We ran transition-state theory on r2SCAN+rVV10 on the reaction GaCH3(g) + H* → GaH(CH3)* (insertion in a surface bond) at a surface Si atom on hydrogen-terminated Si(110) surface (1.25 nm² cell) (remark: not checked against measurements) and found that its log10 of the rate constant (s⁻¹) for reaction from the adsorbed state at 800 °C is 9.9. We ran transition-state theory on RPBE//r2SCAN+rVV10 on the reaction O-WF5* + H2O + H2O → O-WF4(OH)* + HF + H2O (co-reactant's ligand exchange; following O-H* + WF6 → O-WF5* + HF; the grafted W is bonded to one O of the surface) on silanol-terminated SiO2(101) in the α-cristobalite structure, αOH = 4.9 OH/nm² (single silanols only) (1.63 nm² cell) (remark: r2SCAN+rVV10 missed its lab check on barriers; the products lie above the transition state) and found that its log10 of the rate constant in s⁻¹ from the adsorbed state at 100 °C is -1.9, its log10 of the rate constant in s⁻¹ from the adsorbed state at 200 °C is 0.9, its log10 of the rate constant in s⁻¹ from the adsorbed state at 300 °C is 2.8 and its log10 of the rate constant in s⁻¹ from the adsorbed state at 400 °C is 4.1.